Calculated properties

r²SCAN gives a neutral Ti vacancy defect (VTi) (site 2 of 3) in Cu$_{3}$CoTi$_{4}$ [I4mm] (32-atom simulation cell) an average DOS within approximately ±0.4 eV of the Fermi level of 0.869 states/eV per atom.
r²SCAN gives the Si$_{4}$C(110) surface [I4$_{1}$/amd] (slab thickness = 9.9 Å) a mean distance to the closest neighbouring atom of 2.057 Å, a slab thickness d between the centres of the outermost atoms of 9.060 Å and a minimum nearest-neighbour distance of 1.922 Å.
MS1 gives substitutional Sb on the Ge site (SbGe) in Ni$_{4}$La$_{2}$GeP$_{3}$ [P$\bar{4}$m2] (substituted fraction x = 1/4) an average DOS within approximately ±0.4 eV of the Fermi level of 0.504 states/eV per atom.
HSE gives Ti substituting for Mo (site 1 of 2) in α-NiMoO4 [C2/m] (1 in 4) a cell parameter a of 9.283 Å, a b-axis lattice constant of 8.730 Å, a lattice constant c of 7.657 Å, an average of the 4 shortest interatomic distances from the doping site of 1.868 Å and a relative change in volume per atom of -3.587 %.
GGA-PBEsol gives a thin (110)-oriented layer of Zr$_{2}$AsN (roughly 8 Å in thickness, a {100} face of the cubic parent, outermost arsenic substituted with carbon) an E$_{vac}$ − E$_{F}$ of 3.00 eV.
HSE predicts that a neutral Cu vacancy defect (VCu) (next to 8 Pt and 4 Ru) in AlCu$_{2}$Pt$_{4}$Ru [P4/mmm] (vs. pure elements, 32 atoms/cell) (remark: doubtful: it includes the strain energy of another functional's geometry) has a defect formation enthalpy ΔH$_{f}$ of 1.67 eV.
r2SCAN+SOC predicts that the ZnAgYLa(110) surface [F$\bar{4}$3m] (slab thickness = 10.3 Å) (remark: doubtful: it includes the strain energy of another functional's geometry) has a surface energy of 0.93 J/m².
HISS gives the CaCO$_{3}$-IIIb(100) surface (slab thickness = 8.7 Å) a calculated minimum vertical band gap of 6.830 eV.
GGA-PBEsol predicts that Ge2Sb4STe7 [Pm] has a calculated minimum vertical band gap of 0.245 eV.
GGA-PBEsol gives Au$_{2}$W$_{5}$Ta [P$\bar{4}$m2] (remark: doubtful) a formation energy referenced to the Pm$\bar{3}$n phases of W$_{3}$Au and Ta$_{3}$Au of -6.909 meV per atom.
SevenNet-0 (machine-learned potential) predicts that Au$_{3}$Pd$_{2}$CuCa$_{6}$ [Cmmm] has a polycrystalline transverse sound velocity of 1.665 km s⁻¹ and a Debye temperature (elastic) of 194.5 K.
GGA-PBEsol gives the cubic GaPu$_{3}$(111) surface (slab thickness = 7.7 Å) (remark: not the ground state) an E$_{vac}$ − E$_{F}$ of 3.31 eV.